Computed values

Calculations on Al_Si at the coincidence interface of Pnma NiSi(010) and WC-type TaN(0001) terminated by Ta (one solute atom per 1.42 nm², matched at 5:19 surface cells, rotated by 7.4°, TaN strained by 3.5% and -3%) with r2SCAN (remark: not checked against measurements; an idealized interface, with no sites tried inside the TaN; the host has moments that may be an artifact; the conductor would break within itself first) yield a ΔEFS of a substitutional solute, bulk NiSi site to NiSi fracture surface (negative if bound) of -0.60 eV. With r2SCAN+rVV10, we obtain for a loss peak (mostly the antisymmetric deformation of CH3 bonded to Si) in the infrared difference spectrum (after less before, reacting groups only, field normal to the surface, 20 cm-1 line width) of the step O-SiMe3* + GaMe3 → O-GaMe2* + SiMe4 (earlier: SiMe3(NMe2) binds at O-H and loses NMe2 as HNMe2) on hydroxylated (101) face of α-cristobalite SiO2 with 4.9 OH nm⁻² present as single silanols (1.6 nm² cell) (remark: not checked against measurements; the product may have lower forms) a magnitude of the negative IR difference peak per cell, as the intensity of one line of equal height of 6.1 km/mol.